First-principles data

L10 AuCu, +2% biaxial strain in the (001) plane, other dimensions held
functional: GGA-PBE
lowest optical phonon at the zone centre (negative if imaginary): 131.6 cm⁻¹

zinc-blende InP (space group F-43m), -1% biaxial strain in the (001) plane
functional: HSE06@PBE
calculated smallest direct gap: 1.129 eV
observed: unstrained InP (cubic (-43m), F-43m): band gap 1.35 eV